Simulation summary

HSE run on monoclinic KTlO in C2/m, No. 12, (010) slab, 3.6 Å thick layer finished: surface energy σ = 0.26 J/m²
r²SCAN run on monoclinic AgBS₂ in C2/c, No. 15, (001) slab, 11.6 Å thick layer finished: VBM depth below vacuum = 6.14 eV